Simulation summary

At the r2SCAN meta-GGA level, an O atom (bonded to 3 In; 3.43 Å from the defect) at interstitial H (charge -1; as a hydroxyl; nearest metals Ga at 2.5 Å, In at 2.7 Å, In at 2.9 Å, In at 2.9 Å and Zn at 3.0 Å) in amorphous InGaZnO4 (remark: not checked against measurements; a learned potential made the glass; it may ionize in a larger cell; metals trap two of the electrons, and in HSE06 such forms are almost never as stable as charge +1; includes a lasting rearrangement of the glass; without the cell's charged background, about 0.2 eV higher per unit of positive charge; with the core hole its sign may differ) shows an initial-state contribution to the O 1s binding energy shift from the average over O atoms in the defect-free film of -0.59 eV and an initial-state O 1s core-level shift (CLS) from the same atom's binding energy in the pristine structure of 0.13 eV.